Relaxed structures from a DFT study of Be on Si's site at the C core of the basal 30° Shockley partial in SiC (P63mc)

They can include metastable forms and reference structures, such as a clean host or a free molecule. Learned potentials proposed many of the starting structures, and made any amorphous part.

The defect in the dipole's cell (BeC448Si447, charge +2), relaxed in r2SCAN:
896
Lattice="19.1785 -20.1684 -0.681 18.2296 20.1684 0.7312 0 0 12.3107" pbc="T T T"
C 20.705 -0.313 0.025
Si 17.143 0.313 0.033
Si 20.812 -2.203 0.14
C 15.391 -0.329 0.081
C 17.271 -17.957 0.183
Si 20.843 -17.334 0.197
C 20.89 -15.443 0.25
C 20.895 -5.354 0.245
Si 19.102 -4.73 0.229
C 19.05 -2.834 0.159
C 24.43 -2.802 0.197
Si 15.488 -2.218 0.185
Si 26.202 -2.15 0.217
C 15.553 -15.433 0.278
Si 19.119 -14.809 0.257
C 19.142 -12.914 0.289
C 24.502 -12.926 0.318
Si 15.589 -12.285 0.321
Si 20.928 -12.291 0.291
C 15.593 -10.402 0.322
C 20.932 -10.398 0.303
Si 17.37 -9.771 0.3
Si 22.714 -9.766 0.326
C 17.361 -7.878 0.283
C 22.705 -7.862 0.32
Si 15.582 -7.259 0.295
Si 20.917 -7.247 0.286
C 15.561 -5.374 0.266
Si 13.78 -4.754 0.303
Si 24.469 -4.704 0.284
C 13.736 -2.859 0.259
Si 10.193 -2.345 0.301
C 13.806 -12.902 0.36
C 10.257 -10.391 0.424
C 26.288 -10.403 0.387
Si 12.037 -9.772 0.372
C 12.032 -7.892 0.35
Si 10.251 -7.287 0.412
Si 26.283 -7.22 0.394
C 10.245 -5.415 0.412
C 26.278 -5.302 0.363
Si 28.071 -9.772 0.452
C 28.066 -7.855 0.475
Si 8.469 -4.794 0.497
Si 29.896 -4.704 0.534
C 8.463 -2.921 0.542
C 31.671 -5.347 0.589
C 29.936 -2.797 0.585
C 3.221 -2.845 0.667
Si 5.003 -2.221 0.658
Si 31.755 -2.194 0.674
C 5.086 -0.329 0.766
C 31.876 -0.295 0.814
Si 3.338 0.312 0.784
Si 35.425 0.322 0.825
Be 8.403 0.406 0.813
Si 30.151 0.355 0.883
C 3.432 2.201 0.881
Si 33.749 2.85 0.949
C 8.863 2.13 1.045
C 30.203 2.248 1.012
Si 7.078 2.782 0.971
C 7.091 4.69 1.009
Si 5.308 5.336 0.972
Si 7.112 7.857 1.045
Si 28.487 2.983 1.14
Si 10.69 5.296 1.13
Si 32.025 5.382 1.062
C 10.69 7.214 1.128
C 28.49 4.83 1.162
Si 26.709 5.43 1.245
C 26.708 7.299 1.234
Si 12.47 7.852 1.207
Si 28.487 7.91 1.171
C 12.464 9.755 1.216
Si 24.924 10.401 1.228
C 24.927 12.278 1.221
Si 12.473 12.92 1.244
C 24.999 2.254 1.333
C 12.494 4.684 1.259
C 23.182 4.754 1.33
Si 16.074 5.351 1.33
Si 21.399 5.377 1.349
C 16.052 7.247 1.285
C 21.383 7.265 1.313
Si 17.826 7.878 1.306
Si 23.15 7.901 1.288
C 17.817 9.766 1.293
C 23.148 9.776 1.267
Si 14.248 10.389 1.261
Si 19.595 10.401 1.293
C 14.252 12.293 1.28
C 19.603 12.293 1.299
Si 17.827 12.916 1.307
Si 23.157 12.91 1.27
C 17.852 14.806 1.337
C 23.173 14.79 1.301
Si 16.082 15.438 1.333
Si 21.411 15.432 1.337
C 14.334 2.191 1.422
C 19.707 2.216 1.438
Si 12.516 2.79 1.362
Si 17.913 2.839 1.432
Si 23.217 2.871 1.385
C 17.865 4.726 1.362
C 16.13 17.336 1.389
Si 17.925 17.964 1.412
Si 19.805 0.322 1.547
Si 25.068 0.361 1.471
C 18.002 19.859 1.49
C 18.06 -0.322 1.579
C 23.349 -0.298 1.553
Si 14.434 0.302 1.586
C 19.932 -17.959 1.719
Si 18.173 -17.328 1.734
C 16.391 -2.845 1.724
C 21.73 -2.823 1.701
Si 18.147 -2.21 1.685
Si 23.497 -2.188 1.701
C 12.619 -0.347 1.659
C 18.216 -15.439 1.79
Si 16.452 -14.802 1.818
Si 21.795 -14.814 1.799
C 21.818 -12.915 1.829
Si 18.255 -12.289 1.832
C 18.26 -10.401 1.838
Si 20.039 -9.769 1.839
C 14.692 -7.878 1.842
C 20.03 -7.871 1.826
Si 18.247 -7.253 1.815
C 18.224 -5.363 1.779
C 23.581 -5.335 1.824
Si 16.439 -4.738 1.788
Si 21.779 -4.722 1.779
C 27.206 -2.72 1.825
Si 12.811 -2.229 1.783
C 16.471 -12.912 1.85
Si 12.927 -12.27 1.91
Si 23.607 -12.295 1.853
C 12.927 -10.397 1.902
C 23.609 -10.396 1.871
Si 14.703 -9.768 1.863
Si 25.393 -9.764 1.916
C 25.387 -7.849 1.922
Si 12.911 -7.263 1.877
Si 23.596 -7.236 1.864
C 12.888 -5.374 1.857
Si 11.105 -4.753 1.931
Si 27.191 -4.665 1.906
C 11.046 -2.813 1.917
Si 9.363 -9.773 1.972
C 9.361 -7.9 1.957
Si 7.586 -7.277 2.021
Si 28.966 -7.231 2.03
C 7.592 -5.406 2.045
C 28.975 -5.317 2.043
Si 5.835 -4.747 2.107
Si 7.648 -2.212 2.123
Si 29.052 -2.169 2.125
Si 32.584 -4.726 2.151
C 5.87 -2.86 2.17
C 32.632 -2.824 2.211
Si 2.35 -2.208 2.218
Si 34.437 -2.202 2.256
C 7.759 -0.355 2.258
C 2.42 -0.313 2.298
Si 0.67 0.319 2.314
Si 6.016 0.286 2.322
C 29.28 -0.292 2.42
C 34.525 -0.306 2.352
Si 32.779 0.332 2.378
Si 27.646 0.554 2.362
Si 4.348 2.822 2.441
C 6.118 2.181 2.466
C 32.851 2.22 2.482
Si 31.11 2.873 2.547
C 4.393 4.717 2.494
Si 9.761 2.737 2.624
C 9.794 4.66 2.644
C 31.128 4.753 2.607
Si 8.003 5.313 2.57
C 8.008 7.227 2.591
C 27.625 2.372 2.707
Si 29.377 5.427 2.689
C 29.377 7.296 2.703
Si 9.793 7.849 2.657
C 9.787 9.758 2.681
Si 11.569 10.391 2.745
Si 25.853 2.932 2.831
C 25.829 4.794 2.804
Si 13.392 5.33 2.801
C 13.375 7.232 2.761
C 24.043 7.282 2.824
Si 15.152 7.867 2.811
Si 20.491 7.887 2.849
Si 25.815 7.908 2.779
C 15.143 9.76 2.806
C 20.485 9.771 2.831
C 25.815 9.776 2.759
Si 16.925 10.395 2.829
Si 22.26 10.404 2.811
C 11.569 12.302 2.769
C 16.931 12.292 2.841
C 22.266 12.29 2.811
Si 15.154 12.914 2.828
Si 20.494 12.916 2.839
C 11.602 2.145 2.899
C 22.361 2.23 2.946
C 15.19 4.714 2.868
C 20.528 4.736 2.9
Si 18.742 5.363 2.893
Si 24.05 5.404 2.851
C 18.721 7.256 2.852
C 15.178 14.809 2.857
C 20.515 14.802 2.87
Si 18.75 15.436 2.886
C 18.793 17.331 2.943
C 26.076 -0.245 3.042
C 17.036 2.206 2.978
Si 15.235 2.826 2.951
Si 20.573 2.85 2.962
C 15.392 -0.333 3.119
C 20.712 -0.312 3.111
Si 17.142 0.312 3.087
Si 22.453 0.339 3.069
C 19.052 -2.833 3.239
Si 15.483 -2.221 3.247
Si 20.815 -2.202 3.22
C 17.272 -17.957 3.263
Si 20.838 -17.331 3.273
C 20.887 -15.44 3.327
Si 19.117 -14.807 3.335
C 15.56 -5.374 3.34
C 20.896 -5.352 3.324
Si 19.103 -4.729 3.307
C 13.732 -2.862 3.311
C 24.451 -2.788 3.271
Si 26.236 -2.135 3.294
Si 11.766 0.266 3.282
C 15.554 -15.434 3.357
C 13.806 -12.903 3.438
C 19.141 -12.912 3.366
C 24.499 -12.921 3.395
Si 15.589 -12.285 3.397
Si 20.927 -12.29 3.369
C 15.592 -10.403 3.396
C 20.932 -10.397 3.381
Si 12.037 -9.772 3.447
Si 17.37 -9.771 3.377
Si 22.714 -9.766 3.404
C 12.031 -7.892 3.427
C 17.361 -7.878 3.359
C 22.705 -7.861 3.399
Si 15.581 -7.259 3.372
Si 20.917 -7.246 3.364
C 26.282 -5.3 3.437
Si 13.778 -4.754 3.373
Si 24.477 -4.697 3.359
C 10.257 -10.392 3.503
C 26.288 -10.402 3.465
Si 28.071 -9.772 3.529
Si 10.25 -7.283 3.478
Si 26.285 -7.22 3.47
C 10.244 -5.412 3.48
C 28.067 -7.855 3.552
Si 8.47 -4.782 3.578
Si 29.897 -4.712 3.613
C 8.466 -2.912 3.64
Si 10.212 -2.303 3.581
C 31.673 -5.35 3.667
C 3.215 -2.845 3.741
C 29.94 -2.809 3.67
Si 4.994 -2.217 3.726
Si 31.758 -2.195 3.757
C 5.056 -0.325 3.823
Si 3.319 0.314 3.85
Si 8.562 0.267 3.84
C 31.88 -0.297 3.908
Si 35.427 0.322 3.909
Si 30.155 0.36 3.941
C 3.423 2.205 3.957
Si 7.035 2.806 4.037
Si 33.75 2.849 4.028
Si 5.301 5.344 4.048
C 8.809 2.145 4.104
C 30.221 2.242 4.093
C 7.081 4.7 4.085
Si 32.026 5.381 4.139
Si 7.112 7.859 4.123
C 10.201 -0.498 4.154
Si 28.508 2.95 4.205
C 28.488 4.804 4.246
Si 10.698 5.303 4.203
C 10.692 7.218 4.206
C 12.503 4.693 4.333
Si 26.712 5.422 4.321
C 26.71 7.293 4.312
Si 12.472 7.854 4.285
Si 28.487 7.909 4.251
C 12.465 9.756 4.293
C 23.149 9.775 4.345
Si 14.249 10.39 4.339
Si 24.924 10.401 4.305
C 24.927 12.279 4.298
Si 12.474 12.919 4.322
Si 23.156 12.911 4.345
C 25.005 2.27 4.406
Si 12.533 2.8 4.423
C 17.864 4.725 4.439
C 23.183 4.755 4.407
Si 16.073 5.35 4.407
Si 21.4 5.378 4.425
C 16.051 7.246 4.362
C 21.384 7.265 4.39
Si 17.825 7.878 4.384
Si 23.151 7.9 4.365
C 17.817 9.766 4.371
Si 19.595 10.401 4.371
C 14.253 12.292 4.357
C 19.602 12.293 4.378
Si 17.827 12.915 4.385
C 17.852 14.806 4.416
C 23.172 14.791 4.375
Si 16.083 15.437 4.412
Si 21.409 15.432 4.413
Si 25.114 0.396 4.523
C 14.357 2.194 4.494
C 19.706 2.215 4.515
Si 17.912 2.837 4.509
Si 23.216 2.876 4.46
C 16.13 17.335 4.471
Si 17.925 17.964 4.493
C 23.394 -0.292 4.63
Si 19.798 0.322 4.624
C 18.002 19.859 4.574
C 12.841 -0.364 4.726
C 18.044 -0.319 4.655
Si 14.529 0.301 4.652
C 19.933 -17.959 4.799
Si 18.173 -17.328 4.813
C 16.381 -2.841 4.8
C 21.742 -2.817 4.777
Si 18.141 -2.209 4.761
Si 23.513 -2.185 4.776
C 18.217 -15.439 4.868
Si 16.452 -14.802 4.896
Si 21.792 -14.811 4.877
C 16.471 -12.911 4.928
C 21.817 -12.913 4.907
Si 18.255 -12.288 4.91
Si 23.607 -12.295 4.932
C 18.259 -10.401 4.916
C 23.61 -10.396 4.95
Si 14.708 -9.776 4.94
Si 20.039 -9.768 4.917
C 14.704 -7.894 4.92
C 20.029 -7.87 4.904
Si 18.245 -7.252 4.893
Si 23.597 -7.234 4.94
C 12.926 -5.418 4.933
C 18.221 -5.362 4.856
C 23.585 -5.332 4.899
Si 16.434 -4.737 4.864
Si 21.783 -4.719 4.855
C 27.199 -2.733 4.908
Si 12.867 -2.257 4.862
Si 12.926 -12.272 4.988
C 12.927 -10.398 4.979
Si 9.364 -9.769 5.049
Si 25.394 -9.764 4.994
C 9.363 -7.892 5.033
C 25.388 -7.848 4.999
Si 12.929 -7.285 4.954
Si 11.151 -4.835 5.003
Si 27.188 -4.675 4.983
C 11.164 -3.007 4.994
Si 7.586 -7.276 5.097
Si 28.966 -7.234 5.109
C 7.588 -5.405 5.12
C 28.973 -5.321 5.122
Si 5.827 -4.753 5.183
Si 32.584 -4.728 5.229
C 5.841 -2.869 5.247
Si 7.598 -2.243 5.198
Si 29.028 -2.186 5.188
C 32.632 -2.826 5.293
Si 2.354 -2.207 5.297
Si 34.437 -2.203 5.336
C 7.611 -0.353 5.32
C 2.43 -0.312 5.384
C 29.181 -0.278 5.429
C 34.525 -0.307 5.437
Si 0.675 0.319 5.398
Si 5.925 0.304 5.386
Si 32.78 0.333 5.455
C 6.099 2.191 5.54
Si 4.334 2.833 5.518
C 32.854 2.22 5.564
Si 31.117 2.875 5.624
C 4.388 4.722 5.571
Si 8.004 5.311 5.643
Si 27.621 0.54 5.744
Si 9.794 2.741 5.689
C 9.798 4.656 5.71
C 31.129 4.752 5.686
C 8.009 7.224 5.668
Si 9.793 7.849 5.735
C 27.603 2.335 5.775
Si 29.376 5.419 5.765
C 13.375 7.232 5.841
C 29.376 7.289 5.78
C 9.787 9.757 5.759
C 25.816 9.777 5.836
Si 11.57 10.39 5.823
C 11.569 12.301 5.847
C 10.243 -0.515 5.892
Si 25.828 2.937 5.917
C 15.19 4.715 5.949
C 25.828 4.792 5.884
Si 13.392 5.329 5.881
Si 24.047 5.404 5.929
C 18.721 7.256 5.93
C 24.044 7.282 5.902
Si 15.152 7.866 5.89
Si 20.491 7.888 5.926
Si 25.817 7.908 5.856
C 15.143 9.76 5.884
C 20.485 9.771 5.909
Si 16.924 10.395 5.907
Si 22.26 10.405 5.888
C 16.931 12.292 5.919
C 22.267 12.291 5.889
Si 15.153 12.914 5.906
Si 20.495 12.917 5.917
C 15.178 14.809 5.936
C 20.517 14.802 5.948
C 11.639 2.156 5.953
C 22.363 2.231 6.02
Si 15.235 2.826 6.029
Si 20.572 2.85 6.038
C 20.529 4.736 5.976
Si 18.742 5.363 5.97
Si 18.751 15.437 5.964
C 18.796 17.331 6.023
Si 22.464 0.341 6.141
C 17.037 2.207 6.06
C 15.398 -0.33 6.23
C 20.72 -0.31 6.18
C 26.066 -0.263 6.165
Si 11.867 0.268 6.18
Si 17.145 0.313 6.184
C 17.273 -17.957 6.344
C 19.055 -2.832 6.312
Si 15.491 -2.218 6.337
Si 20.818 -2.2 6.294
Si 20.84 -17.332 6.353
C 15.554 -15.434 6.435
C 20.889 -15.442 6.406
Si 19.118 -14.808 6.413
C 19.142 -12.913 6.444
Si 20.928 -12.29 6.447
C 17.362 -7.879 6.438
Si 15.582 -7.261 6.449
Si 20.917 -7.246 6.44
C 15.563 -5.376 6.42
C 20.897 -5.351 6.4
Si 19.103 -4.729 6.383
Si 24.475 -4.702 6.438
C 13.744 -2.864 6.41
C 24.45 -2.791 6.353
Si 26.234 -2.169 6.389
C 13.807 -12.904 6.515
C 24.502 -12.927 6.472
Si 15.589 -12.285 6.476
C 15.593 -10.404 6.476
C 20.932 -10.398 6.459
C 26.288 -10.403 6.543
Si 12.037 -9.774 6.526
Si 17.371 -9.771 6.455
Si 22.714 -9.765 6.481
C 12.033 -7.894 6.505
C 22.706 -7.861 6.475
Si 26.284 -7.223 6.548
C 26.281 -5.304 6.516
Si 13.782 -4.757 6.454
Si 10.247 -2.32 6.468
C 10.256 -10.393 6.579
Si 28.071 -9.773 6.608
C 28.067 -7.856 6.631
Si 10.252 -7.287 6.564
C 10.248 -5.418 6.563
Si 8.477 -4.785 6.644
C 31.669 -5.347 6.745
Si 29.892 -4.709 6.69
C 8.487 -2.909 6.685
C 29.927 -2.795 6.741
C 3.219 -2.844 6.824
Si 4.999 -2.22 6.81
Si 31.749 -2.199 6.831
Si 8.667 0.249 6.754
C 5.074 -0.327 6.925
Si 3.329 0.313 6.944
C 31.846 -0.297 6.971
Si 35.427 0.322 6.989
Si 30.13 0.376 7.023
C 3.427 2.203 7.037
Si 7.053 2.787 7.103
Si 33.751 2.85 7.108
Si 5.306 5.336 7.124
C 8.852 2.116 7.155
C 30.21 2.246 7.168
C 7.092 4.686 7.159
Si 32.026 5.381 7.218
Si 7.113 7.857 7.2
Si 28.501 2.946 7.301
C 28.479 4.794 7.32
Si 10.697 5.296 7.282
C 10.69 7.213 7.284
Si 28.486 7.908 7.327
C 12.499 4.687 7.414
Si 26.705 5.422 7.403
C 16.052 7.247 7.44
C 26.709 7.292 7.39
Si 12.472 7.852 7.363
Si 23.151 7.9 7.443
C 12.464 9.755 7.371
C 17.817 9.766 7.449
C 23.149 9.776 7.422
Si 14.248 10.389 7.417
Si 19.595 10.401 7.449
Si 24.924 10.401 7.382
C 14.252 12.293 7.435
C 24.928 12.279 7.375
Si 12.472 12.919 7.4
Si 23.157 12.91 7.424
C 24.997 2.267 7.49
Si 12.527 2.791 7.5
Si 23.208 2.877 7.541
C 17.865 4.727 7.517
C 23.181 4.756 7.485
Si 16.075 5.352 7.484
Si 21.397 5.378 7.504
C 21.383 7.266 7.468
Si 17.826 7.878 7.461
C 19.602 12.293 7.456
Si 17.827 12.916 7.463
C 17.852 14.806 7.494
C 23.173 14.791 7.456
Si 16.082 15.437 7.49
Si 21.41 15.432 7.493
C 16.131 17.334 7.55
Si 25.091 0.394 7.642
C 14.344 2.191 7.575
C 19.707 2.216 7.591
Si 17.914 2.839 7.586
Si 17.926 17.964 7.572
C 18.06 -0.321 7.731
C 23.379 -0.294 7.709
Si 14.46 0.301 7.739
Si 19.805 0.323 7.699
C 18.004 19.859 7.656
Si 18.149 -2.21 7.839
C 12.68 -0.355 7.815
C 19.937 -17.96 7.879
Si 18.176 -17.328 7.892
C 18.218 -15.44 7.946
C 18.225 -5.364 7.933
Si 16.44 -4.739 7.941
Si 21.781 -4.72 7.933
C 16.394 -2.845 7.878
C 21.737 -2.819 7.855
Si 12.834 -2.238 7.938
Si 23.506 -2.188 7.858
Si 16.454 -14.802 7.974
Si 21.798 -14.817 7.954
C 16.472 -12.912 8.006
C 21.82 -12.917 7.984
Si 18.256 -12.289 7.988
Si 23.609 -12.298 8.009
C 18.26 -10.401 7.993
C 23.61 -10.398 8.027
Si 14.704 -9.772 8.018
Si 20.04 -9.769 7.994
C 14.695 -7.883 7.997
C 20.03 -7.871 7.98
Si 12.915 -7.269 8.031
Si 18.247 -7.253 7.97
Si 23.596 -7.236 8.018
C 12.898 -5.385 8.011
C 23.582 -5.334 7.977
C 27.191 -2.741 7.993
Si 12.926 -12.274 8.064
C 12.927 -10.4 8.057
Si 9.363 -9.773 8.127
Si 25.393 -9.766 8.072
C 9.362 -7.901 8.111
C 25.387 -7.85 8.077
Si 11.118 -4.771 8.079
Si 27.185 -4.681 8.066
C 11.079 -2.852 8.066
Si 7.588 -7.278 8.173
Si 28.966 -7.233 8.187
C 7.597 -5.406 8.194
C 28.972 -5.318 8.2
Si 5.838 -4.751 8.259
Si 32.581 -4.725 8.307
C 5.878 -2.859 8.32
Si 7.664 -2.26 8.267
Si 29.018 -2.187 8.272
C 32.625 -2.822 8.368
Si 2.356 -2.208 8.376
Si 34.432 -2.203 8.413
C 7.836 -0.369 8.359
Si 6.041 0.287 8.446
C 2.436 -0.314 8.467
C 29.151 -0.273 8.506
C 34.509 -0.305 8.509
Si 0.679 0.319 8.478
Si 32.759 0.335 8.534
C 6.133 2.173 8.612
C 32.845 2.22 8.64
Si 4.353 2.818 8.593
C 4.398 4.711 8.648
Si 31.108 2.875 8.712
Si 8.003 5.305 8.722
C 8.009 7.22 8.745
Si 9.783 2.726 8.78
C 9.794 4.644 8.787
C 31.125 4.752 8.762
Si 29.372 5.418 8.845
Si 9.793 7.846 8.812
C 9.787 9.755 8.836
Si 27.603 0.541 8.912
C 27.592 2.336 8.865
C 13.375 7.232 8.918
C 29.374 7.288 8.854
Si 25.815 7.908 8.935
C 25.815 9.776 8.913
Si 11.569 10.389 8.901
C 11.569 12.301 8.925
C 11.616 2.139 9.04
Si 25.819 2.936 9.008
C 15.191 4.715 9.024
C 25.824 4.792 8.964
Si 13.393 5.33 8.956
Si 18.741 5.364 9.049
Si 24.044 5.405 9.009
C 18.72 7.256 9.008
C 24.042 7.283 8.98
Si 15.153 7.867 8.967
Si 20.49 7.888 9.004
C 15.143 9.761 8.962
C 20.485 9.771 8.986
Si 16.924 10.395 8.985
Si 22.26 10.405 8.966
C 16.93 12.293 8.997
C 22.267 12.29 8.966
Si 15.152 12.915 8.984
Si 20.495 12.916 8.995
C 15.175 14.81 9.013
C 20.517 14.802 9.026
Si 18.751 15.437 9.042
C 17.038 2.206 9.134
C 22.356 2.231 9.099
Si 15.237 2.827 9.104
Si 20.569 2.851 9.117
C 20.527 4.737 9.055
C 18.798 17.331 9.101
C 26.037 -0.267 9.238
Si 17.149 0.312 9.245
Si 22.444 0.339 9.222
C 15.401 -0.334 9.281
C 20.705 -0.312 9.255
C 17.271 -17.957 9.418
Si 20.849 -17.336 9.43
C 19.051 -2.833 9.393
C 24.443 -2.794 9.433
Si 15.492 -2.222 9.404
Si 20.813 -2.201 9.373
Si 11.823 0.265 9.385
C 15.554 -15.433 9.511
C 20.893 -15.445 9.483
Si 19.121 -14.81 9.49
C 19.143 -12.914 9.522
Si 20.929 -12.292 9.525
C 20.932 -10.399 9.536
Si 17.371 -9.772 9.532
C 17.362 -7.879 9.514
Si 15.583 -7.262 9.527
Si 20.917 -7.247 9.518
C 15.563 -5.376 9.495
C 20.896 -5.353 9.478
Si 13.783 -4.76 9.528
Si 19.102 -4.73 9.462
Si 24.473 -4.704 9.518
C 13.745 -2.868 9.47
Si 26.224 -2.167 9.474
C 13.807 -12.903 9.592
C 24.502 -12.927 9.55
Si 15.589 -12.285 9.552
C 15.593 -10.404 9.552
C 26.288 -10.404 9.62
Si 12.038 -9.774 9.602
Si 22.714 -9.767 9.559
C 12.034 -7.895 9.582
C 22.705 -7.863 9.553
Si 10.254 -7.29 9.634
Si 26.283 -7.223 9.627
C 10.25 -5.418 9.636
C 26.279 -5.306 9.596
C 10.257 -10.392 9.656
Si 28.071 -9.773 9.685
C 28.066 -7.856 9.708
Si 8.473 -4.8 9.733
Si 10.229 -2.361 9.682
C 31.667 -5.344 9.823
Si 29.89 -4.703 9.77
C 8.476 -2.932 9.791
C 29.92 -2.786 9.823
C 3.228 -2.842 9.897
Si 5.015 -2.223 9.883
Si 31.742 -2.194 9.91
C 5.135 -0.331 9.985
Si 3.36 0.311 10.014
Si 8.612 0.251 10.002
C 31.83 -0.292 10.051
Si 35.425 0.323 10.061
Si 30.102 0.38 10.144
C 3.442 2.199 10.114
C 10.267 -0.545 10.194
C 8.83 2.122 10.25
C 30.198 2.253 10.248
Si 7.05 2.791 10.192
Si 33.749 2.85 10.185
C 7.09 4.687 10.24
Si 5.307 5.336 10.204
Si 32.025 5.381 10.296
Si 7.113 7.856 10.279
Si 28.48 2.951 10.403
C 28.48 4.804 10.396
Si 10.695 5.293 10.362
C 10.69 7.211 10.36
Si 12.471 7.851 10.44
Si 28.486 7.91 10.403
C 12.464 9.754 10.449
C 12.502 4.689 10.487
Si 26.705 5.426 10.483
C 16.051 7.246 10.518
C 21.383 7.266 10.546
C 26.708 7.296 10.467
Si 17.825 7.878 10.539
Si 23.15 7.902 10.521
C 17.817 9.766 10.526
C 23.149 9.777 10.499
Si 14.247 10.39 10.494
Si 19.595 10.401 10.527
Si 24.924 10.401 10.459
C 14.251 12.294 10.513
C 19.602 12.293 10.533
C 24.929 12.279 10.452
Si 12.471 12.921 10.478
Si 17.827 12.916 10.541
Si 23.158 12.91 10.5
C 23.175 14.791 10.529
C 24.986 2.26 10.568
Si 12.531 2.801 10.574
Si 23.208 2.874 10.619
C 17.864 4.725 10.596
C 23.179 4.756 10.564
Si 16.073 5.35 10.563
Si 21.397 5.378 10.582
C 17.852 14.806 10.571
Si 16.082 15.438 10.567
Si 21.413 15.433 10.569
C 16.13 17.335 10.624
Si 17.926 17.964 10.647
Si 25.067 0.374 10.722
C 14.354 2.194 10.65
C 19.704 2.215 10.671
Si 17.911 2.837 10.665
C 18.001 19.859 10.729
C 18.042 -0.32 10.813
C 23.347 -0.294 10.771
Si 14.538 0.305 10.814
Si 19.795 0.321 10.779
C 21.73 -2.823 10.932
Si 18.141 -2.21 10.918
Si 23.494 -2.185 10.934
C 12.839 -0.364 10.876
C 19.939 -17.961 10.953
Si 18.176 -17.329 10.967
C 18.218 -15.44 11.022
Si 21.798 -14.816 11.033
Si 18.245 -7.253 11.048
C 18.222 -5.363 11.012
Si 16.435 -4.738 11.021
Si 21.779 -4.722 11.011
C 16.382 -2.842 10.959
Si 12.876 -2.264 11.015
Si 16.453 -14.802 11.051
C 16.471 -12.911 11.083
C 21.82 -12.917 11.062
Si 12.927 -12.27 11.142
Si 18.256 -12.289 11.065
Si 23.609 -12.298 11.087
C 12.928 -10.396 11.135
C 18.259 -10.401 11.071
C 23.61 -10.397 11.105
Si 14.709 -9.776 11.096
Si 20.039 -9.769 11.071
Si 25.394 -9.766 11.15
C 14.706 -7.894 11.075
C 20.029 -7.871 11.058
Si 12.931 -7.288 11.11
Si 23.596 -7.237 11.096
C 12.929 -5.42 11.091
C 23.58 -5.337 11.055
Si 27.186 -4.674 11.144
C 11.168 -3.01 11.141
C 27.191 -2.739 11.068
Si 9.365 -9.77 11.205
C 9.365 -7.893 11.19
C 25.387 -7.85 11.156
Si 11.154 -4.849 11.166
Si 7.586 -7.281 11.253
Si 28.966 -7.231 11.264
C 7.589 -5.412 11.277
C 28.972 -5.318 11.278
Si 5.829 -4.758 11.34
Si 32.583 -4.725 11.383
C 5.852 -2.873 11.404
C 32.629 -2.823 11.441
Si 7.618 -2.258 11.354
Si 29.016 -2.159 11.364
Si 2.36 -2.208 11.451
Si 34.434 -2.202 11.487
C 7.739 -0.397 11.49
C 2.445 -0.314 11.532
Si 0.683 0.318 11.547
C 29.142 -0.257 11.63
C 34.516 -0.305 11.579
Si 6.012 0.297 11.585
Si 32.77 0.336 11.607
C 10.327 -0.631 11.721
C 6.13 2.181 11.704
C 32.846 2.222 11.714
Si 4.354 2.822 11.678
C 4.397 4.714 11.727
Si 31.106 2.876 11.788
C 31.126 4.755 11.839
Si 8.006 5.306 11.804
C 8.009 7.221 11.823
C 27.585 2.376 11.937
Si 9.768 2.717 11.882
C 9.797 4.647 11.865
Si 29.375 5.428 11.918
C 29.376 7.297 11.93
Si 9.793 7.846 11.89
C 9.787 9.756 11.914
C 25.819 4.8 12.04
Si 13.389 5.326 12.038
C 13.373 7.229 11.996
Si 15.151 7.866 12.045
Si 25.814 7.91 12.012
C 15.143 9.76 12.039
C 25.816 9.779 11.991
Si 11.569 10.39 11.978
Si 22.26 10.405 12.044
C 11.569 12.302 12.002
C 22.268 12.292 12.044
C 11.624 2.164 12.108
Si 25.829 2.94 12.072
C 15.188 4.714 12.105
C 20.527 4.736 12.132
Si 18.742 5.363 12.126
Si 24.045 5.408 12.086
C 18.721 7.256 12.085
C 24.041 7.286 12.058
Si 20.491 7.888 12.082
C 20.485 9.771 12.064
Si 16.924 10.395 12.062
C 16.93 12.292 12.074
Si 15.153 12.915 12.061
Si 20.495 12.917 12.072
C 15.176 14.81 12.089
C 20.518 14.803 12.103
Si 18.752 15.437 12.119
C 25.945 -0.286 12.243
C 17.034 2.207 12.217
C 22.357 2.23 12.179
Si 15.231 2.826 12.188
Si 20.571 2.851 12.195
C 18.8 17.332 12.175
Si 11.849 0.305 12.325
Si 22.444 0.337 12.295
Si 27.58 0.558 12.293
